Zn4Sn2TeSe5 in C2/m by MACE-MPA-0 (machine-learned potential) → G_Hill 15.40 GPa, modulus of elasticity (Hill average) 40.48 GPa, Poisson's ratio (Voigt–Reuss–Hill average) 0.314, longitudinal sound speed in the polycrystalline material 3.034 km/s, polycrystalline transverse sound velocity 1.580 km/s, θ_D^el 185.3 K
MgGaAlSeS2Te in P1 by r2SCAN → theoretical band gap 2.55 eV
GaAl3P3Sb in Cm by GFN1-xTB (tight binding) (remark: without LO-TO splitting) → ω_max(Γ) 403 cm^-1
Ti2Ge in P-62m by r²SCAN-L → electronic density of states near the Fermi level (within about 0.2 eV) 0.607 states/eV per atom
LiCaRuGa3 in R3m, +1.5% biaxial strain in the (0001) plane by r2SCAN → out-of-plane strain normal to (0001) -0.898 %
CsRb3S2 in P-4m2 by r²SCAN+D3(BJ) → theoretical lowest direct band-gap energy E_dir 2.316 eV
MgPb2I6 in C2/m, +1.5% uniaxial strain along [010] by HSE12s → theoretical band gap 3.12 eV
SrCaZn2Cl8 in I-4 by PET-MAD-S 1.6 (machine-learned potential) → polycrystalline transverse sound velocity 2.264 km/s, θ_D^el 260.7 K
K5H4I in Immm by PET-MAD-S 1.6+D3(BJ) (machine-learned potential) (remark: without LO-TO splitting) → ω_max(Γ) 712 cm^-1
VTe2 in P-3m1 by HISS → magnetic moment 0.54 μ_B/atom
Ba2Al3GaO8 in P1 by r2SCAN → ΔH_f -3.10 eV/atom
VZn2Al in P4/mmm, in the unit cell of NbZn2Al by OFR2 → electronic density of states near the Fermi level (within about 0.2 eV) 0.345 states/eV per atom, average electron speed at the Fermi level 4.332 10⁵ m/s
Sr2ScO3Cl in P4/nmm, -1.5% uniaxial deformation along [110] by PBEsol → mean atomic volume 16.3 Å3/atom
SrIn2O4 in Pnma, -1.6% equibiaxial strain in (001) by HSE06 → theoretical band gap 3.64 eV [expt.: unstrained SrIn2O4 (tunnel structure, Pnma): band gap = 3.6 eV]
BaMg2Sb2 in P-3m1 by PBEsol → theoretical band gap 0.81 eV
LaSbO4 in I41/a by HISS → bulk modulus 130 GPa